compound  case  method  remark  result
gaseous Ru(OAc)3⁻  singlet, anion of: tris(acetato)ruthenium  ωB97X-D3(BJ)  -  energy of zero-point vibrations 4.223 eV
gaseous TiMe⁺  triplet, cation of: methyltitanium  ωB97X-D3(BJ)  -  energy of zero-point vibrations 0.911 eV; harmonic wavenumber of the lowest-frequency vibration 431 cm⁻¹; highest ν_harm 3106 cm⁻¹
gaseous PbF⁻  triplet, anion of: lead monofluoride  ωB97X-D3(BJ)  -  energy of zero-point vibrations 0.025 eV; harmonic frequency 399 cm⁻¹
gaseous AlCl(SH)  name: chloro(sulfanyl)aluminium  ωB97X-D3(BJ)  -  energy of zero-point vibrations 0.301 eV
gaseous AlH2F⁺  doublet, cation of: fluorodihydridoaluminium  ωB97X-D3(BJ)  -  energy of zero-point vibrations 0.299 eV
gaseous EtCHO  name: propanal  ωB97X-D3(BJ)  -  energy of zero-point vibrations 2.315 eV
gaseous Hguan  name: N,N'-diisopropyl-N'',N''-dimethylguanidine  ωB97X-D3(BJ)  -  energy of zero-point vibrations 8.244 eV
gaseous HNSi⁻  doublet, anion of: iminosilylene  ωB97X-D3(BJ)  more diffuse functions might bind the anion more; the ion is at best metastable  energy of zero-point vibrations 0.319 eV